Computed values

## bare (10-10) facet of hexagonal wurtzite ZnO, C atom (bonded to 3 H and C) of intact adsorbed EtOH, coverage 0.75 per nm²
HSE06 ΔSCF on r2SCAN+rVV10 geometries results
BE(C 1s) relative to E_vac of the surface prior to adsorption (single-line experimental calibration): 290.31 eV